crystal	case	functional	remark	unit-cell length along the armchair direction [angstrom]	zigzag lattice constant [angstrom]	thickness t between the top and bottom planes of atoms [angstrom]	polar cation displacement along the armchair direction [angstrom]	2D polarization (in-plane) [pC/m]	V(top vacuum) − V(bottom vacuum) [V]
single layer of SnS-type SnGeSeTe with Ge and Te in the upper sublayer and Sn and Se in the lower sublayer	optimized after seeding polar displacements	DFT (PBEsol)	not checked against measurements	4.242	4.207	2.88	0.134	160	-0.326